How well do first-principles methods describe PbCu2(SeO3)3 (P-1)?

Density: calculated: r2SCAN+U 5.54 g/cm³; r2SCAN meta-GGA 5.53 g/cm³ | measured: 5.61 g/cm³ (triclinic, single crystal, calculated from X-ray cell)